When orthorhombic Li₅MnBr₈ in Cmmm, #65 is calculated with DFT-HSE06, the computed band-gap energy is 1.2 eV. We ran DFT-HSE06 on orthorhombic LaSe₃ in Cmcm, #63 and found that its computed band-gap energy is 0.0 eV. When Sn5O6 in P21/c is calculated with DFT-HSE06, the computed band-gap energy is 2.1 eV. We ran DFT-HSE06 on triclinic LiMnHP₂O₇ in P1̄, #2 and found that its computed band-gap energy is 5.5 eV. We ran r2SCAN+rVV10 on rhombohedral K₃CeU₃S₈ in R3̄m, #166 and found that its computed band-gap energy is 0.0 eV. We ran r2SCAN+rVV10 on C12H16Cl6N2O3 in P2/c and found that its computed band-gap energy is 3.9 eV. When monoclinic NaTl₃Pu₂Se₆ in C2/m, #12 is calculated with DFT-HSE06, the computed band-gap energy is 0.8 eV. We ran DFT-HSE06 on CaAgSb in P-62m and found that its computed band-gap energy is 0.1 eV. When monoclinic AgMnCl₅ in Cc, #9 is calculated with DFT-HSE06, the computed band-gap energy is 1.4 eV. When monoclinic Nd₂ZnMnO₆ in C2/m, #12 is calculated with r2SCAN+U (remark: 4f levels left out), the computed band-gap energy is 2.4 eV. We ran DFT-HSE06 on orthorhombic LaCr₂CmO₆ in Pmc2₁, #26 and found that its computed band-gap energy is 4.3 eV. We ran DFT-HSE06 on orthorhombic GaSeF in Pnnm, #58 and found that its computed band-gap energy is 3.7 eV. When orthorhombic RhPdCu in Pmmn, #59 is calculated with DFT-HSE06, the computed band-gap energy is 0.0 eV. We ran DFT-r2SCAN on tetragonal BaB₂Se₄ in I4/m, #87 and found that its computed band-gap energy is 2.6 eV. We ran DFT-HSE06 on tetragonal Ba₄MnP₄ in P4₂/nmc, #137 and found that its computed band-gap energy is 0.0 eV. We ran DFT-HSE06 on monoclinic Ag₅ScF₈ in C2, #5 and found that its computed band-gap energy is 2.8 eV.